1. fergusonite lutetium orthoniobate: r²SCAN shortest bond length from Lu to its first coordination sphere 2.268 Å, distance from Lu to its farthest first-shell neighbor 2.375 Å